{"compound": "Cd5STe2Se2", "space_group": "Cm", "method": "rMS-RPBEl", "remark": "doubtful: it includes the strain energy of another functional's geometry", "energy of mixing from Cd5STe4 and Cd5SSe4 in the C2/m structure [meV/atom]": 7.191}